amorphous InGaZnO4 of low density (5.53 g/cm³), Ga atom (bonded to 4 O; 3.29 Å from the defect) at an O vacancy (charge 0; the missing O was bonded to 1 In, 1 Ga and 1 Zn; nearest metals Ga at 1.5 Å, Zn at 1.7 Å, In at 2.1 Å, Ga at 2.8 Å and Ga at 3.3 Å)
functional: r²SCAN
remark: such values missed their lab check; a learned potential made the glass
C_Q(⁷¹Ga): 13.8 MHz
asymmetry parameter η of the electric field gradient tensor: 0.34

Ga₂O₃ (amorphous), Ga atom (with a share of the trapped electrons; neighbours O at 1.92, 1.95 and 1.97 Å; nearest metal Ga at 2.36 Å; 2.71 Å from the defect) at an O vacancy holding one H (charge -1; as H on metal; the missing O was bonded to 3 Ga; nearest metals Ga at 1.7 Å, Ga at 1.9 Å, Ga at 2.2 Å, Ga at 2.7 Å and Ga at 3.2 Å)
functional: LAK on r2SCAN geometries
remark: such values missed their lab check; a learned potential made the glass; metals trap two of the electrons, and in HSE06 such forms are almost never as stable as charge +1; the sign means little, as η is near 1
C_Q(⁷¹Ga): -20.1 MHz
asymmetry parameter η of the electric field gradient tensor: 0.98